Calculated properties

PET-OMAD-S (machine-learned potential) run on BaZnOS (barium zinc oxysulfide) (Pca2_1, No. 29), (110) face, 10.2 Å film finished: surface energy = 0.45 J/m²
BEEF-vdW run on Cs2VF6 (Fm-3m, No. 225) finished: largest spin moment on one atom = 0.967 μB
BEEF-vdW run on Hf6CoPd2 (Amm2), (010) surface, 6.9 Å film finished: density of states within about 0.2 eV of the Fermi level = 1.089 states/eV per atom
r2SCAN+D3(BJ) run on Ru2Cl5I (Amm2, No. 38), neutral V_{Ru} defect, 32-atom cell finished: mean outward shift of the defect site's first shell of neighbours = -0.016 Å, largest shift of a host atom = 0.337 Å
PBEsol+SOC run on Zr2Si (dizirconium silicide) (I4/mcm, No. 140), Y_{Zr} defect, 25% Y finished: density of states within about 0.4 eV of the Fermi level = 0.943 states/eV per atom
r2SCAN+D4 run on In4GaAl2As7 (R3m), neutral As vacancy (site 2 of 7), 42-atom cell finished: theoretical gap between filled and empty levels = 0.000 eV
PBEsol run on La2MnPt4Si3 (P-4m2, No. 115) (remark: not the ground state) finished: density of states within about 0.4 eV of the Fermi level = 0.657 states/eV per atom, spin polarisation near the Fermi level = -5.95 %, largest spin moment on one atom = 3.430 μB
MACE-MPA-0 (machine-learned potential) run on In2Al3PAs4 (Cm), (010) surface, 6.1 Å film finished: surface energy = 0.58 J/m²
r2SCAN run on Ga2Te5 (digallium pentatelluride) (I4/m, No. 87), (101) face, 20.6 Å film finished: electron affinity = 4.28 eV
LDA run on Co5Pt7 (Cm, No. 8), Ir_{Co} defect (site 4 of 5), 1 in 15 (remark: doubtful: it includes the strain energy of another functional's geometry) finished: substitution energy = 0.19 eV
r2SCAN run on Zr3GeO8 (I-42m, No. 121), Ti_{Ge} defect, 1 in 4 finished: lattice constant a = 5.023 Å, lattice constant c = 10.49 Å, mean distance from the doped site to its 4 nearest neighbours = 1.842 Å, change in volume per atom = 0.235 %
rVV10 run on TiNbSe (P4/nmm, No. 129), two-dimensional structure, 1 layer finished: formation energy = -0.64 eV per atom